At the r2SCAN on HSE06 geometries level, Cd on Ga's site next to Mg on Ga's site in zinc-blende GaP (F-43m) (charge -1, spin 1/2, about Cs symmetry, nucleus: P with 4 Ga at 2.36 to 2.37 Å, 7.72 Å from the atom with the most spin) (remark: the isotropic part lacks core polarization) shows an isotropic ³¹P hyperfine coupling constant of 23.5 MHz and a ³¹P anisotropic hyperfine coupling constant b (A∥ = a + 2b) of 13.0 MHz.